{"compound": "TaLaBa2O6", "space_group": "C2/m", "system": "P_O defect (4-fold site), sublattice concentration 1/24", "method": "r2SCAN0", "computed widest gap near the Fermi level [eV]": 3.060, "computed gap between filled and empty levels [eV]": 3.060, "net spin moment of the cell [μB]": 1, "largest spin moment on one atom [μB]": 0.327}
{"compound": "SnS2", "space_group": "I4_1/amd", "system": "Be_Sn defect, sublattice concentration 1/8", "expt.": "undoped SnS2 (P-3m1): band gap = 2.2 eV (298 K, direct)", "method": "WC", "computed widest gap near the Fermi level [eV]": 0.627, "computed gap between filled and empty levels [eV]": 0.000}
{"compound": "KMnCl3", "space_group": "P-1", "system": "neutral Cl vacancy (site 3 of 3), 30-atom cell", "method": "HSE06", "computed widest gap near the Fermi level [eV]": 3.438, "computed gap between filled and empty levels [eV]": 1.185, "net spin moment of the cell [μB]": 1, "largest spin moment on one atom [μB]": 4.465}
{"compound": "2H-YCuO2", "space_group": "P63/mmc", "system": "Li substituting for Cu, 1 in 8", "expt.": "undoped YCuO2 (phase not stated): optical gap = 3.5 eV", "method": "HSE06", "computed widest gap near the Fermi level [eV]": 3.917, "computed gap between filled and empty levels [eV]": 3.917}
{"compound": "Al2InBN4", "space_group": "P-42m", "method": "r2SCAN+D4", "computed widest gap near the Fermi level [eV]": 2.543, "computed gap between filled and empty levels [eV]": 2.543}
{"compound": "IrCa4O6", "space_group": "R-3c", "system": "Nb_Ir defect, sublattice concentration 1/4", "method": "PBEsol", "computed widest gap near the Fermi level [eV]": 1.566, "computed gap between filled and empty levels [eV]": 0.000}
{"compound": "Ta2SrO6", "space_group": "P4/mmm", "system": "neutral Sr_i defect, 36-atom simulation cell", "expt.": "undoped Ta2SrO6 (phase not stated): band gap = 4.4 eV (powder)", "method": "TPSS", "computed widest gap near the Fermi level [eV]": 2.560, "computed gap between filled and empty levels [eV]": 0.000}
{"compound": "LuCa4B3O10", "space_group": "Cm", "system": "Ge_B defect (site 2 of 2), sublattice concentration 1/6", "method": "DSH", "remark": "doubtful", "computed widest gap near the Fermi level [eV]": 3.599}